* hexagonal InS in P6$_{3}$/mmc, No. 194, isolated sheet, 3 layers: r2SCAN+rVV10 electron affinity 4.6 eV
* C15 ZrV$_{2}$ in Fd$\bar{3}$m, No. 227, Hf substitutional on Zr, 1 in 8: vdW-DF-C09 (remark: doubtful: it includes the strain energy of another functional's geometry) substitution energy 0.0 eV